- MgIn2Bi [P4/mmm, no. 123], neutral V_Bi center, calculated in a cell of 32 atoms: HSE density of states within about 0.4 eV of the Fermi level 0.426 states/eV per atom
- CuBC4N4 [P-43m, no. 215], Zr_Cu center, 1 in every 4 substituted: r²SCAN+rVV10 net spin moment of the cell 1 μB, largest spin moment on one atom 0.309 μB
- RbIn4I5, thin film exposing the (100) face, ≈11-Å-thick layer, film plane {310} in the underlying cubic frame: mTASK (remark: doubtful: the run may have ended in a false, metastable or unconverged electronic or spin state) electron affinity 1.19 eV
- ZrMn2B2 [I4/mmm], (100) surface, 6.7 Å film: r²SCAN surface energy 2.45 J/m2
- Zr2Cu3Ga [Fmmm, no. 69]: r²SCAN-L (remark: doubtful: it includes the strain energy of another functional's geometry) formation energy -0.27 eV/atom
- Mg2Ag3Cd3 [P-6m2, no. 187], Au_Cd center, 1 in every 9 substituted: r²SCAN lattice constant a 5.995 Å, lattice constant c 4.811 Å, mean distance from the doped site to its 12 nearest neighbours 2.950 Å, change in volume per atom -1.102 %
- K2MnI5 [I4mm], (100) surface, 12.5 Å film: r²SCAN electron affinity 5.67 eV
- BaCuSeF [P4/nmm, no. 129], (100) surface plane, 6.2 Å thick: r²SCAN+SOC (remark: doubtful: it includes the strain energy of another functional's geometry) surface energy 0.53 J/m2
- Mg3Y4Sn [R-3m, no. 166], Ag_Mg center (next to 3 Mg, 3 Sn and 8 Y), 1 in every 12 substituted: r²SCAN density of states within about 0.4 eV of the Fermi level 0.721 states/eV per atom
- ScFe4Ga4Al4 [I4/mmm, no. 139], Tl_Al center, 25% Tl substitution: GGA-PBEsol density of states within about 0.4 eV of the Fermi level 0.593 states/eV per atom, spin polarisation near the Fermi level -30.47 %, net spin moment of the cell 5.424 μB, largest spin moment on one atom 1.474 μB
- Y3RhGa3Sn2, (10-10) film, about 12 Å thick (on the ordered crystal's own axes), with Pb for the outermost Sn: HSE density of states within about 0.2 eV of the Fermi level 0.432 states/eV per atom
- ordered CuIn0.75Ga0.25O2 [P2/m, no. 10], S_O center (site 3 of 4), 1 in every 16 substituted: SevenNet-l3i5 (machine-learned potential) substitution energy 2.44 eV